DFT results

formula & space group & case & theory & remark & result & expt. \\
\hline
Au$_5$AgP (gold silver phosphide) & P4/mmm & - & PBEsol & - & refractive index at 589 nm 1.873; extinction coefficient at 193 nm 1.671 & - \\
Mo$_2$IrCo$_5$ intermetallic & Amm2 & [010]–[100] shear strain: +2.25% & r2SCAN & doubtful: two programs disagree under PBEsol & refractive index at 589 nm 5.628; extinction coefficient at 589 nm 5.103; extinction coefficient at 193 nm 2.422 & - \\
ordered Au$_2$Te$_{0.5}$Se$_{2.5}$ & I4/m & - & PBEsol & - & refractive index at 589 nm 1.792; extinction coefficient at 193 nm 1.637 & - \\
NbCo4Ti5 & P4/mmm & - & r2SCAN & doubtful: two programs disagree under PBEsol & refractive index at 589 nm 3.848; extinction coefficient at 193 nm 2.299 & - \\
V$_4$Mo$_3$Co intermetallic & P4/mmm & - & PBEsol & doubtful: two programs disagree under PBEsol & refractive index at 589 nm 3.479; extinction coefficient at 589 nm 4.206; extinction coefficient at 193 nm 2.721 & - \\
Ag$_2$AuCu$_5$ intermetallic & Amm2 & at 15 GPa & r2SCAN & doubtful: two programs disagree under PBEsol & refractive index at 589 nm 0.813; refractive index at 193 nm 1.106 & - \\
HfS$_2$ (hafnium sulfide) & P$\bar{6}$m2 & - & rev-vdW-DF2 & doubtful & refractive index at 589 nm 2.406; extinction coefficient at 589 nm 0.987 & HfS2 (P-3m1): refractive index 2.49 \\
Mn$_2$FePtPd$_2$ intermetallic & P4mm & - & r2SCAN & not the ground state; doubtful: two programs disagree under PBEsol & refractive index at 589 nm 2.293 & - \\
ordered Zn$_{0.5}$Hg$_{0.5}$S$_{0.25}$Se$_{0.75}$ & P$\bar{4}$2$_1$m & - & HSE06 & doubtful: two programs disagree under PBEsol & refractive index at 589 nm 2.735 & - \\
Zr$_4$B$_3$C & Pm$\bar{3}$m & - & r2SCAN & doubtful: two programs disagree under PBEsol & refractive index at 589 nm 1.990; extinction coefficient at 589 nm 2.548; refractive index at 193 nm 1.702 & - \\
KAgCl$_3$ (potassium silver chloride) & C2/c & - & r2SCAN & - & refractive index at 589 nm 1.367; extinction coefficient at 589 nm 0.657; refractive index at 193 nm 1.882; extinction coefficient at 193 nm 0.222 & - \\
Ga$_2$InZn$_3$Pt$_8$Ti$_2$ & I4/mmm & - & r2SCAN & doubtful: two programs disagree under PBEsol & refractive index at 589 nm 4.226; refractive index at 193 nm 1.468 & - \\
orthorhombic GeTe & - & at 2 GPa & rev-vdW-DF2 & doubtful & refractive index at 589 nm 2.755 & GeTe (R3m) at ambient pressure: refractive index 6 \\
La$_2$Pt$_4$InPb$_3$ intermetallic & P$\bar{4}$m2 & - & MS2 & - & refractive index at 589 nm 2.224; refractive index at 193 nm 1.583; extinction coefficient at 193 nm 2.100 & - \\
V$_3$B$_2$ (vanadium boride) & P4/mbm & - & r2SCAN & - & refractive index at 589 nm 3.581; refractive index at 193 nm 1.909 & - \\
PdPt$_3$Ge$_8$ (palladium platinum germanide) & Pm$\bar{3}$m & lattice parameters set to PdPt$_3$Sn$_8$ values & PBEsol & doubtful & refractive index at 589 nm 1.750; refractive index at 193 nm 1.007 & - \\
MgCu$_3$ intermetallic & Pmmn & - & TM & doubtful & refractive index at 589 nm 0.916 & - \\
Sr$_2$MnNbO$_6$ (strontium manganese niobium oxide) & Fm$\bar{3}$m & initially I4/mmm & r2SCAN & doubtful: the cell's symmetry or starting geometry may have kept it from a lower structure & refractive index at 589 nm 1.838 & - \\
WCo$_4$Ti$_5$ intermetallic & P4/mmm & - & r2SCAN & doubtful: two programs disagree under PBEsol & refractive index at 589 nm 3.811; extinction coefficient at 589 nm 2.976; extinction coefficient at 193 nm 2.470 & - \\
RbBrI6 & R-3m & - & HLE16 & doubtful & refractive index at 589 nm 3.514; extinction coefficient at 589 nm 0.703 & - \\
RuO$_2$ (ruthenium oxide) & P4$_2$/mnm & [100]–[001] shear strain: +6.75% & PBEsol & - & refractive index at 589 nm 0.802; refractive index at 193 nm 2.217 & - \\
V3Re5 & P4/mmm & - & PBEsol & - & refractive index at 589 nm 4.247; refractive index at 193 nm 1.056 & - \\
V$_3$GaC (vanadium gallium carbide) & Cmcm & - & r2SCAN & - & refractive index at 589 nm 3.426; refractive index at 193 nm 1.966 & - \\
L21 Co$_2$MnGe & - & ε$_{biax}$ = +1.6% in the (001) plane & PBEsol & doubtful: two programs disagree under PBEsol & refractive index at 589 nm 4.502; extinction coefficient at 589 nm 3.639 & - \\